At the r2SCAN molecular dynamics level, the recoil ejection of F from the surface of initially bare monoclinic ZrO2(-111), then modified (O replaced by 2 F: 0.8 per nm²) (kick along the outward normal to the F atom, which has 2 F-Zr bonds to the surface and lies 0.18 Å below the highest atom, 1.33 nm² cell at 0 K, one trajectory after a recoil of 8.194 eV) (remark: the fragment may still share charge with the slab where its flight was stopped) shows a kinetic energy of the F along the normal (at 6.01 fs) of 7.32 eV, a kinetic energy of the F along the normal (at 12.57 fs) of 5.83 eV, a kinetic energy of the F along the normal (at 18.66 fs) of 4.70 eV, a kinetic energy of the F along the normal (at 26.87 fs) of 3.64 eV, a kinetic energy of the F along the normal (at 36.12 fs) of 2.88 eV and a kinetic energy of the F along the normal (at 44.61 fs) of 2.41 eV.